Computed values

hexagonal Tb₅Ge₃B (P6₃/mcm) by r²SCAN => Ge-site V_zz 8.57 ×10²¹ V/m², η_Q(Ge) 0.29, Ge NQCC (absolute value) 40.6 MHz, highest NQR transition frequency for Ge 6.72 MHz, B-site V_zz 0.58 ×10²¹ V/m², η_Q(B) 0.00